Computed values

antiperovskite Sr3SbN [Pm-3m] by r2SCAN+rVV10 => vibrational contribution to the free energy at 50 K 27 meV per atom, vibrational contribution to the free energy at 100 K 21 meV per atom, vibrational contribution to the free energy at 200 K -3 meV per atom, vibrational contribution to the free energy at 298 K -38 meV per atom, vibrational contribution to the free energy at 600 K -188 meV per atom, vibrational contribution to the free energy at 1000 K -446 meV per atom
Ba3SrCa2W2O12 [P1] by DFT (r2SCAN) => vibrational contribution to the free energy at 50 K 55 meV per atom, vibrational contribution to the free energy at 100 K 53 meV per atom, vibrational contribution to the free energy at 200 K 39 meV per atom, vibrational contribution to the free energy at 298 K 17 meV per atom, vibrational contribution to the free energy at 600 K -88 meV per atom, vibrational contribution to the free energy at 1000 K -284 meV per atom
Zr2Al4C5 [R-3m] by DFT (r2SCAN) => vibrational contribution to the free energy at 50 K 81 meV per atom, vibrational contribution to the free energy at 100 K 80 meV per atom, vibrational contribution to the free energy at 200 K 75 meV per atom, vibrational contribution to the free energy at 298 K 63 meV per atom, vibrational contribution to the free energy at 600 K -5 meV per atom, vibrational contribution to the free energy at 1000 K -149 meV per atom
wolframite-type InTaO4 by DFT (r2SCAN) => vibrational contribution to the free energy at 50 K 68 meV per atom, vibrational contribution to the free energy at 100 K 66 meV per atom, vibrational contribution to the free energy at 200 K 57 meV per atom, vibrational contribution to the free energy at 298 K 41 meV per atom, vibrational contribution to the free energy at 600 K -45 meV per atom, vibrational contribution to the free energy at 1000 K -214 meV per atom
Sr2TmRuO6 [P2_1/c] by DFT (r2SCAN) => vibrational contribution to the free energy at 50 K 57 meV per atom, vibrational contribution to the free energy at 100 K 55 meV per atom, vibrational contribution to the free energy at 200 K 43 meV per atom, vibrational contribution to the free energy at 298 K 23 meV per atom, vibrational contribution to the free energy at 600 K -76 meV per atom, vibrational contribution to the free energy at 1000 K -264 meV per atom
BaSn3 [P6_3/mmc] by DFT (r2SCAN) => vibrational contribution to the free energy at 50 K 13 meV per atom, vibrational contribution to the free energy at 100 K 4 meV per atom, vibrational contribution to the free energy at 200 K -31 meV per atom, vibrational contribution to the free energy at 298 K -77 meV per atom, vibrational contribution to the free energy at 600 K -264 meV per atom, vibrational contribution to the free energy at 1000 K -573 meV per atom
SrIn3 [P6_3/mmc] by DFT (r2SCAN) => vibrational contribution to the free energy at 50 K 13 meV per atom, vibrational contribution to the free energy at 100 K 4 meV per atom, vibrational contribution to the free energy at 200 K -31 meV per atom, vibrational contribution to the free energy at 298 K -77 meV per atom, vibrational contribution to the free energy at 600 K -265 meV per atom, vibrational contribution to the free energy at 1000 K -573 meV per atom
AgSbS [Pnma] by r2SCAN+rVV10 => vibrational contribution to the free energy at 50 K 24 meV per atom, vibrational contribution to the free energy at 100 K 16 meV per atom, vibrational contribution to the free energy at 200 K -12 meV per atom, vibrational contribution to the free energy at 298 K -51 meV per atom, vibrational contribution to the free energy at 600 K -215 meV per atom, vibrational contribution to the free energy at 1000 K -492 meV per atom
RbGeIO6 [P312] by DFT (r2SCAN) => vibrational contribution to the free energy at 50 K 72 meV per atom, vibrational contribution to the free energy at 100 K 70 meV per atom, vibrational contribution to the free energy at 200 K 60 meV per atom, vibrational contribution to the free energy at 298 K 43 meV per atom, vibrational contribution to the free energy at 600 K -43 meV per atom, vibrational contribution to the free energy at 1000 K -211 meV per atom
MoO(P2O7) [C2/m] by r2SCAN+rVV10 => vibrational contribution to the free energy at 50 K 96 meV per atom, vibrational contribution to the free energy at 100 K 95 meV per atom, vibrational contribution to the free energy at 200 K 87 meV per atom, vibrational contribution to the free energy at 298 K 74 meV per atom, vibrational contribution to the free energy at 600 K 4 meV per atom, vibrational contribution to the free energy at 1000 K -141 meV per atom
Cu2HgSiTe2S2 [C2] by DFT (r2SCAN) => vibrational contribution to the free energy at 50 K 30 meV per atom, vibrational contribution to the free energy at 100 K 25 meV per atom, vibrational contribution to the free energy at 200 K 2 meV per atom, vibrational contribution to the free energy at 298 K -32 meV per atom, vibrational contribution to the free energy at 600 K -178 meV per atom, vibrational contribution to the free energy at 1000 K -430 meV per atom
Li2(OH)I [Pnma] by DFT (r2SCAN) => vibrational contribution to the free energy at 50 K 103 meV per atom, vibrational contribution to the free energy at 100 K 99 meV per atom, vibrational contribution to the free energy at 200 K 85 meV per atom, vibrational contribution to the free energy at 298 K 64 meV per atom, vibrational contribution to the free energy at 600 K -34 meV per atom, vibrational contribution to the free energy at 1000 K -217 meV per atom
Sc2InSe4 [Cmcm] by DFT (r2SCAN) => vibrational contribution to the free energy at 50 K 25 meV per atom, vibrational contribution to the free energy at 100 K 19 meV per atom, vibrational contribution to the free energy at 200 K -5 meV per atom, vibrational contribution to the free energy at 298 K -41 meV per atom, vibrational contribution to the free energy at 600 K -193 meV per atom, vibrational contribution to the free energy at 1000 K -455 meV per atom
NiSnF4 [P-1] by r2SCAN+U => vibrational contribution to the free energy at 50 K 44 meV per atom, vibrational contribution to the free energy at 100 K 41 meV per atom, vibrational contribution to the free energy at 200 K 27 meV per atom, vibrational contribution to the free energy at 298 K 3 meV per atom, vibrational contribution to the free energy at 600 K -110 meV per atom, vibrational contribution to the free energy at 1000 K -319 meV per atom
Mg6MnVO8 [P4/mmm] by r2SCAN+U => vibrational contribution to the free energy at 50 K 69 meV per atom, vibrational contribution to the free energy at 100 K 69 meV per atom, vibrational contribution to the free energy at 200 K 63 meV per atom, vibrational contribution to the free energy at 298 K 51 meV per atom, vibrational contribution to the free energy at 600 K -22 meV per atom, vibrational contribution to the free energy at 1000 K -175 meV per atom
Tb2Co(SO4)2(TeO3)2 [P-1] by r2SCAN+U => vibrational contribution to the free energy at 50 K 79 meV per atom, vibrational contribution to the free energy at 100 K 77 meV per atom, vibrational contribution to the free energy at 200 K 66 meV per atom, vibrational contribution to the free energy at 298 K 49 meV per atom, vibrational contribution to the free energy at 600 K -38 meV per atom, vibrational contribution to the free energy at 1000 K -206 meV per atom
Mg3MoO6 [R-3] by DFT (r2SCAN) => vibrational contribution to the free energy at 50 K 71 meV per atom, vibrational contribution to the free energy at 100 K 70 meV per atom, vibrational contribution to the free energy at 200 K 63 meV per atom, vibrational contribution to the free energy at 298 K 49 meV per atom, vibrational contribution to the free energy at 600 K -28 meV per atom, vibrational contribution to the free energy at 1000 K -186 meV per atom
Pt2IrO6 [C2/m] by r2SCAN+rVV10 => vibrational contribution to the free energy at 50 K 77 meV per atom, vibrational contribution to the free energy at 100 K 76 meV per atom, vibrational contribution to the free energy at 200 K 68 meV per atom, vibrational contribution to the free energy at 298 K 54 meV per atom, vibrational contribution to the free energy at 600 K -21 meV per atom, vibrational contribution to the free energy at 1000 K -175 meV per atom
β-FeSO4 by r2SCAN+U => vibrational contribution to the free energy at 50 K 91 meV per atom, vibrational contribution to the free energy at 100 K 90 meV per atom, vibrational contribution to the free energy at 200 K 81 meV per atom, vibrational contribution to the free energy at 298 K 66 meV per atom, vibrational contribution to the free energy at 600 K -11 meV per atom, vibrational contribution to the free energy at 1000 K -164 meV per atom
CaGe2O5 [P-1] by DFT (r2SCAN) => vibrational contribution to the free energy at 50 K 75 meV per atom, vibrational contribution to the free energy at 100 K 74 meV per atom, vibrational contribution to the free energy at 200 K 67 meV per atom, vibrational contribution to the free energy at 298 K 53 meV per atom, vibrational contribution to the free energy at 600 K -24 meV per atom, vibrational contribution to the free energy at 1000 K -181 meV per atom
TlBiPo2 [R-3m] by r2SCAN+rVV10 => vibrational contribution to the free energy at 50 K 8 meV per atom, vibrational contribution to the free energy at 100 K -5 meV per atom, vibrational contribution to the free energy at 200 K -48 meV per atom, vibrational contribution to the free energy at 298 K -102 meV per atom, vibrational contribution to the free energy at 600 K -315 meV per atom, vibrational contribution to the free energy at 1000 K -657 meV per atom
PbPdF4 [I4/mcm] by DFT (r2SCAN) => vibrational contribution to the free energy at 50 K 40 meV per atom, vibrational contribution to the free energy at 100 K 36 meV per atom, vibrational contribution to the free energy at 200 K 18 meV per atom, vibrational contribution to the free energy at 298 K -10 meV per atom, vibrational contribution to the free energy at 600 K -137 meV per atom, vibrational contribution to the free energy at 1000 K -362 meV per atom
CaLaAgF6 [P3] by DFT (r2SCAN) => vibrational contribution to the free energy at 50 K 40 meV per atom, vibrational contribution to the free energy at 100 K 37 meV per atom, vibrational contribution to the free energy at 200 K 22 meV per atom, vibrational contribution to the free energy at 298 K -3 meV per atom, vibrational contribution to the free energy at 600 K -122 meV per atom, vibrational contribution to the free energy at 1000 K -338 meV per atom
LiLa(CO3)2 [C2/c] by DFT (r2SCAN) => vibrational contribution to the free energy at 50 K 104 meV per atom, vibrational contribution to the free energy at 100 K 103 meV per atom, vibrational contribution to the free energy at 200 K 95 meV per atom, vibrational contribution to the free energy at 298 K 81 meV per atom, vibrational contribution to the free energy at 600 K 7 meV per atom, vibrational contribution to the free energy at 1000 K -140 meV per atom
SrAl2Te4 [P4/nbm] by r2SCAN+rVV10 => vibrational contribution to the free energy at 50 K 26 meV per atom, vibrational contribution to the free energy at 100 K 20 meV per atom, vibrational contribution to the free energy at 200 K -5 meV per atom, vibrational contribution to the free energy at 298 K -42 meV per atom, vibrational contribution to the free energy at 600 K -196 meV per atom, vibrational contribution to the free energy at 1000 K -460 meV per atom
fergusonite ErNbO4 by DFT (r2SCAN) => vibrational contribution to the free energy at 50 K 68 meV per atom, vibrational contribution to the free energy at 100 K 66 meV per atom, vibrational contribution to the free energy at 200 K 57 meV per atom, vibrational contribution to the free energy at 298 K 40 meV per atom, vibrational contribution to the free energy at 600 K -46 meV per atom, vibrational contribution to the free energy at 1000 K -216 meV per atom
Cs2PdF6 [Fm-3m] by DFT (r2SCAN) => vibrational contribution to the free energy at 50 K 43 meV per atom, vibrational contribution to the free energy at 100 K 38 meV per atom, vibrational contribution to the free energy at 200 K 18 meV per atom, vibrational contribution to the free energy at 298 K -12 meV per atom, vibrational contribution to the free energy at 600 K -143 meV per atom, vibrational contribution to the free energy at 1000 K -374 meV per atom
γ-In2Se3 by r2SCAN+rVV10 => vibrational contribution to the free energy at 50 K 23 meV per atom, vibrational contribution to the free energy at 100 K 17 meV per atom, vibrational contribution to the free energy at 200 K -9 meV per atom, vibrational contribution to the free energy at 298 K -47 meV per atom, vibrational contribution to the free energy at 600 K -205 meV per atom, vibrational contribution to the free energy at 1000 K -475 meV per atom
Nd3Au3Bi4 [I-43d] by r2SCAN+rVV10 => vibrational contribution to the free energy at 50 K 15 meV per atom, vibrational contribution to the free energy at 100 K 6 meV per atom, vibrational contribution to the free energy at 200 K -26 meV per atom, vibrational contribution to the free energy at 298 K -70 meV per atom, vibrational contribution to the free energy at 600 K -251 meV per atom, vibrational contribution to the free energy at 1000 K -551 meV per atom
cubic AlN [F-43m] by DFT (r2SCAN) => vibrational contribution to the free energy at 50 K 99 meV per atom, vibrational contribution to the free energy at 100 K 99 meV per atom, vibrational contribution to the free energy at 200 K 96 meV per atom, vibrational contribution to the free energy at 298 K 88 meV per atom, vibrational contribution to the free energy at 600 K 36 meV per atom, vibrational contribution to the free energy at 1000 K -84 meV per atom
SrCu2GeS4 [P3221] by DFT (r2SCAN) => vibrational contribution to the free energy at 50 K 35 meV per atom, vibrational contribution to the free energy at 100 K 32 meV per atom, vibrational contribution to the free energy at 200 K 13 meV per atom, vibrational contribution to the free energy at 298 K -15 meV per atom, vibrational contribution to the free energy at 600 K -145 meV per atom, vibrational contribution to the free energy at 1000 K -375 meV per atom
InS [P6_3/mmc] by r2SCAN+rVV10 => vibrational contribution to the free energy at 50 K 33 meV per atom, vibrational contribution to the free energy at 100 K 28 meV per atom, vibrational contribution to the free energy at 200 K 8 meV per atom, vibrational contribution to the free energy at 298 K -23 meV per atom, vibrational contribution to the free energy at 600 K -160 meV per atom, vibrational contribution to the free energy at 1000 K -400 meV per atom